When the etch step (*O)2SiF2 + HF(g) + H2O(g) → (*O)SiF3 + *OH + H2O(g) (HF breaking the Si-O back bond, with H2O as the proton's relay; once the site has reacted with 1 HF) on SiO2(101) (α-cristobalite) with 4.9 F nm⁻² (simulation cell with a 1.63 nm² cross-section parallel to the surface) is calculated with transition-state theory on rev-vdW-DF2//r2SCAN+rVV10 (remark: r2SCAN+rVV10 missed its lab check on barriers), the log10 of the rate constant (s⁻¹) from the adsorbed state at 25 °C is 0.4, the log10 of the rate constant (s⁻¹) from the adsorbed state at 250 °C is 4.6 and the log10 of the rate constant (s⁻¹) from the adsorbed state at 600 °C is 6.8. When the etch step (*Ge)(*GeH)(*Si)Si(OH) + HF(g) + HF(g) → (*Ge)(*GeH)SiF(OH) + *SiH + HF(g) (HF breaking the Si-Si back bond, with a second HF as the proton's relay) on Si0.5Ge0.5(100) surface with OH on the Si atom and H on the Ge atom of every dimer, on alternating sides of the dimer row (attack on the 2.36 Å bond of Si, initial distances to O, Si, Ge and Ge of 1.66, 2.36, 2.40 and 2.47 Å respectively, 1.22 nm² slab cell) is calculated with transition-state theory on HSE06-D3(BJ)//r2SCAN+rVV10 with a ωB97M-V cluster correction (remark: r2SCAN+rVV10 missed its lab check on barriers; one random arrangement of the alloy), the log10 of the rate constant in s⁻¹ for reaction from the adsorbed state at 25 °C is -14.4, the log10 of the rate constant in s⁻¹ for reaction from the adsorbed state at 250 °C is -2.7 and the log10 of the rate constant in s⁻¹ for reaction from the adsorbed state at 600 °C is 3.5.